Task: estimate the sX-LDA result for the (100) surface of Ga5PSb4 (Imm2) (6.3 Å film).
Answer: ionisation energy 5.22 eV

Q: What does HSE06 give for a (010)-oriented surface of InNa5O4 (Pmmn, no. 59) (3.8 Å film)?
A: The ionisation energy is 4.26 eV.

Task: estimate the PBEsol result for Ir incorporated on the Si sublattice in CrB-type scandium monosilicide (Cmcm, no. 63) (1 in 14).
Answer: electronic DOS in a window of about ±0.4 eV centered on the Fermi energy 0.587 states/eV per atom

Task: estimate the PET-OMAD-S (machine-learned potential) result for CaMgAg2Au3 (C2).
Answer: transverse wave speed c_T in a polycrystalline solid 1.630 km/s and Debye temperature from elastic wave velocities 204.8 K

Q: What does r2SCAN give for Mo incorporated on the Nb sublattice in diniobium carbide (Pbcn, no. 60) (1 in 16)?
A: The unit-cell parameter a is 4.939 Å, the b is 6.254 Å, the unit-cell parameter c is 5.408 Å, the mean distance between the dopant and its 3 nearest neighbours is 2.151 Å and the volume change per atom is -0.849 %.

Task: estimate the mTASK result for a sheet of HfS2 (R-3m) (3 layers).
Answer: ionisation energy 6.82 eV

Q: What does r2SCAN give for In incorporated on the Al sublattice in Al3PtLa2 (R-3m, no. 166) (1 in 12)?
A: The electronic DOS in a window of about ±0.4 eV centered on the Fermi energy is 0.543 states/eV per atom.

Q: What does PET-OMat-S (machine-learned potential) give for La2NiCuO6 (R-3)?
A: The frequency of the lowest Γ-point optical mode (negative values denote imaginary frequencies) is 81.36 cm-1.

Q: What does r2SCAN give for In incorporated on the Mg sublattice in cubic magnesium silicide (1 in 16) (remark: doubtful)?
A: The substitution energy E_sub is 0.87 eV.

Task: estimate the PBEsol result for Ge substituting for Al in AlB2As3 (I-4m2) (1 in 9).
Answer: substitution energy E_sub 1.33 eV

Task: estimate the SCAN+rVV10 result for a neutral vacant Rh site in a sheet of RhTeBr (36-atom cell) (remark: doubtful).
Answer: work function φ 5.74 eV

Task: estimate the LDA result for a (101)-oriented surface of Al3NiMn2 (P4/mmm, no. 123) (8.0 Å film).
Answer: electronic DOS in a window of about ±0.2 eV centered on the Fermi energy 0.641 states/eV per atom, spin polarization ratio near the Fermi energy -12.19 % and largest atomic spin magnetic moment 3.405 Bohr magnetons

Task: estimate the PET-OMat-S (machine-learned potential) result for InPtZr (F-43m, no. 216).
Answer: formation energy per atom -0.73 eV/atom

Task: estimate the r²SCAN+SOC result for NbScGe (I4/mmm, no. 139).
Answer: electronic DOS in a window of about ±0.2 eV centered on the Fermi energy 0.976 states/eV per atom

Q: What does PBEsol give for Mg2Ba (P63/mmc, no. 194)?
A: The electronic DOS in a window of about ±0.4 eV centered on the Fermi energy is 0.842 states/eV per atom.

Q: What does PBEsol give for C54 titanium disilicide?
A: The electronic DOS in a window of about ±0.4 eV centered on the Fermi energy is 0.360 states/eV per atom.

Q: What does r2SCAN give for a neutral vacant Al site (next to 4 Co and 4 Ir) in Al5Co4Ir (Cmmm, no. 65) (40-atom cell)?
A: The electronic DOS in a window of about ±0.4 eV centered on the Fermi energy is 0.319 states/eV per atom.

Task: estimate the PBEsol result for a thin (100)-oriented layer of RhVAs (about 12 Å thick, with P for the outermost As).
Answer: magnetic moment 0.06 μB per atom

Q: What does PBEsol give for ZnHg3CdSe5 (Imm2, no. 44)?
A: The Hill-averaged shear modulus G_H is 16.30 GPa, the Hill-averaged Young's modulus is 44.42 GPa, the ν_H is 0.363, the longitudinal sound speed in the polycrystalline material is 3.253 km/s, the transverse wave speed c_T in a polycrystalline solid is 1.510 km/s and the Debye temperature from elastic wave velocities is 168.2 K.

Q: What does r2SCAN give for Zn4Pt2Ba (P42/mnm, no. 136)?
A: The unit-cell parameter a is 7.940 Å and the unit-cell parameter c is 4.103 Å.

Task: estimate the HSE06 result for Ga3In3N5As (Cm, no. 8).
Answer: theoretical band gap E_g 0.00 eV

Task: estimate the HSE06 result for a (100)-oriented surface of β-CrRbCl3 (C2/m, no. 12) (12.0 Å film) (remark: not the ground state).
Answer: magnetic moment 0.80 μB per atom

Q: What does r²SCAN+rVV10 give for a neutral Al-on-Ag antisite (14-fold site) in Al2Zn3Ag3 (C2/m, no. 12) (32-atom cell, from the pure elements)?
A: The formation energy E_f is 0.41 eV.

Task: estimate the rev-vdW-DF2 result for a 2D sheet of CuClI (C2/m, no. 12) (1 layer).
Answer: electronic DOS in a window of about ±0.2 eV centered on the Fermi energy 0.752 states/eV per atom